DFT results

| Formula | Space group | Case | Functional | Remark | Formation energy [eV] |
|---|---|---|---|---|---|
| PtRu2Sc3 | P-3m1, trigonal | neutral Pt vacancy, 36-atom supercell, referenced to the pure elements | LDA | doubtful: it includes the strain energy of another functional's geometry | 3.64 |
| Ni3Co3Si4 | Pmm2, orthorhombic | neutral Si vacancy (site 2 of 4), 30-atom supercell, referenced to the pure elements | GAM | doubtful: it includes the strain energy of another functional's geometry | 3.29 |
| ZnCd5S4Se2 | Pmm2, orthorhombic | neutral S vacancy (site 2 of 3), 24-atom supercell, referenced to the pure elements | r²SCAN | - | 3.13 |
| Zn3Cd3STe5 | P1, triclinic | neutral Zn on the Cd site (site 1 of 3), 24-atom supercell, referenced to the pure elements | PBEsol | - | -0.02 |
| Al2NiTi6 | P-62m, hexagonal | neutral Ti vacancy (13-fold site), 27-atom supercell, referenced to the pure elements | r2SCAN+rVV10 | doubtful: it includes the strain energy of another functional's geometry | 2.96 |
| BiAlLa6 | P4/mmm, tetragonal | neutral Bi vacancy, 32-atom supercell, referenced to the pure elements | PET-OMat-S (machine-learned potential) | - | 3.17 |
| Zr2Be17 | R-3m, rhombohedral | neutral Zr vacancy, beryllium-rich, 38 atoms/cell | SevenNet-0 (machine-learned potential) | - | 1.64 |
| V4TaZr | F-43m, cubic | neutral vanadium vacancy, 24-atom supercell, referenced to the pure elements | r2SCAN-L | doubtful: it includes the strain energy of another functional's geometry | 2.16 |
| Pt3SnS4Se4 | Cm, monoclinic | neutral Se vacancy (site 4 of 4), 36-atom supercell, referenced to the pure elements | r2SCAN+D3(BJ) | doubtful: it includes the strain energy of another functional's geometry | 2.62 |
| Ga2Rh3Ca | P6/mmm, hexagonal | neutral Rh vacancy, 36-atom supercell, referenced to the pure elements | PBEsol | - | 1.33 |
| CeNi9Si2 | I41/amd | neutral Si-on-Ni antisite (10-fold site), 24-atom cell, from the pure elements | HSE06 | doubtful: it includes the strain energy of another functional's geometry | -1.01 |
| Ta13Nb3 | Amm2 | neutral Nb vacancy (next to 2 Nb and 6 Ta), 32-atom cell, Ta-rich | SevenNet-0 (machine-learned potential) | - | 2.68 |
| ordered Cd0.75Zn0.25S0.25Se0.75 | Pm, monoclinic | neutral S vacancy, 32-atom supercell, referenced to the pure elements | r²SCAN | - | 3.01 |
| ordered Nb2In0.5Ga0.5C | P-6m2, hexagonal | neutral C vacancy, 32-atom supercell, referenced to the pure elements | r²SCAN | - | 2.70 |
| ordered TaWS3.5Te0.5 | P1, triclinic | neutral W vacancy (6-fold site), 24-atom supercell, referenced to the pure elements | r2SCAN+D3(BJ)-ATM | doubtful: it includes the strain energy of another functional's geometry | 4.76 |
| GaTi5Si2 | I4/mcm, tetragonal | neutral Ti vacancy (14-fold site), 32-atom supercell, referenced to the pure elements | r²SCAN | - | 2.91 |
| GeSi13 | Imm2 | neutral Si vacancy (site 5 of 7), 70-atom cell, Ge-rich | SG4 | doubtful: it includes the strain energy of another functional's geometry | 3.33 |
| Sn2Si4C3Ge3 | Pm, monoclinic | neutral Ge vacancy (site 2 of 3), 24-atom supercell, referenced to the pure elements | AM05 | doubtful: it includes the strain energy of another functional's geometry | 0.39 |
| Hf6CN5 | P2/m, monoclinic | neutral interstitial O atom, 24-atom supercell, referenced to the pure elements | r²SCAN | doubtful | -0.29 |
| Nb2Ti2BaO6 | P4/mmm, tetragonal | neutral O interstitial, 33-atom supercell, referenced to the pure elements | PBEsol | - | -3.38 |
| Pt3Hf5 | P6_3/mcm, hexagonal | neutral Hf interstitial, hafnium-rich, 32 atoms/cell | PBEsol | - | 2.84 |
| ordered MgHf0.5Ti0.5N2 | P2/m, monoclinic | neutral Mg vacancy (site 1 of 2), 32-atom supercell, referenced to the pure elements | r²SCAN | - | 5.63 |
| Ga2AuSe4 | P-42m, tetragonal | neutral Ga on the Au site, 28-atom supercell, referenced to the pure elements | PET-MAD-S 1.6 (machine-learned potential) | - | -2.17 |
| Ni5GeS2 | I4/mmm, tetragonal | neutral Ni on the Ge site, 32-atom supercell, referenced to the pure elements | rVV10 | - | 1.28 |